First-principles data

When Re at the Cu/TiN coincidence phase boundary with (111) planes facing each other and Ti-terminated TiN (substituting on the most compressed Cu site, one solute atom per 0.66 nm², matched at 4:3 surface cells, rotated by 30°, TiN strained by -2.4% and -2.4%) is calculated with r2SCAN (remark: not checked against measurements; an idealized interface, with no sites tried inside the TiN), the energy of the segregated solute minus that of the solute on a substitutional site in bulk Cu is -0.20 eV.

We ran PBEsol on Ta at the Σ27 (115)[1-10] symmetric tilt grain boundary in fcc Cu (one solute atom per 1.00 nm²) (remark: the same calculation in r2SCAN missed its lab check) and found that its E_seg at the most favorable segregation site, relative to a substitutional site in bulk Cu (negative if bound) is -0.58 eV.

We ran r2SCAN on interfacial Cr at coincident Cu(111)/Ru(0001) (substituting on the most open Cu site, one solute atom per 0.72 nm², matched at 13:12 surface cells, rotated by 16.1°, Ru strained by -2.7% and -2.7%) (remark: not checked against measurements; an idealized interface, with no sites tried inside the Ru) and found that its energy of the segregated solute minus that of the solute on a substitutional site in bulk Cu is -0.27 eV.

When Ga at the Cu(111)/3C-SiC(111) coincidence interface with Si-terminated SiC (one solute atom per 0.72 nm², matched at 13:9 surface cells, rotated by 13.9°, SiC strained by -1.4% and -1.4%) is calculated with RPBE (remark: not checked against measurements; an idealized interface, with no sites tried inside the SiC), the E_seg at the most favorable segregation site, relative to a substitutional site in bulk Cu (negative if bound) is -0.07 eV.